DFT results

compound  system  theory  remark  φ [eV]  Δφ vs. the unmodified surface [eV]
initially bare TiN(100), after adsorbing 8.4 S per nm²  0.71 nm² cell  RPBE//r2SCAN+rVV10  a rebuilt layer, which a real surface needn't reach; the slab may be too thin  5.35  2.72